r²SCAN gives a free-standing 0.45 nm thick (110) film of W (Im-3m) (2 atomic layers) (remark: this method missed its lab check on elements' work functions) an electron work function of 4.61 eV.

PBE0-D3(BJ)//ωB97X-D3(BJ) gives the reaction CuCl₂(g) → CuCl(g) + Cl(g) (remark: not checked against measurements; the double hybrid and the other functionals disagree) a bond dissociation energy at 0 K of 2.76 eV.

harmonic transition-state theory on r²SCAN+rVV10//rev-vdW-DF2 gives dissociation of adsorbed CH₃CH₂CH into CH₃CH₂C* and H* on Si-terminated TaSi₂(101̄2) (remark: the same calculation in rev-vdW-DF2 missed its lab check on barriers) a decadic logarithm of the forward rate coefficient in s⁻¹ at 200 °C of 9.2, a decadic logarithm of the forward rate coefficient in s⁻¹ at 300 °C of 9.9, a decadic logarithm of the forward rate coefficient in s⁻¹ at 400 °C of 10.4 and a log10 of the reverse rate constant in s⁻¹ at 300 °C, per site at unit coverages of 6.6.

r²SCAN+rVV10 predicts that the tetragonal (P42/nmc) phase of Hf₀.₅Zr₀.₅O₂ doped with Ga on 6.25% of cation sites, with 1.56% of the O sites vacant for charge compensation (on a (001) polar-phase template at -2% epitaxial strain, in its own energetically favored orientation, one Hf₁₅Zr₁₅Ga₂O₆₃ quasirandom configuration) (remark: the tetragonal cell is distorted, and is tetragonal only on average) has a volume per cation site of 33.01 Å^3 and a half the trace of the in-plane stress tensor (tensile positive) of -3.5 GPa.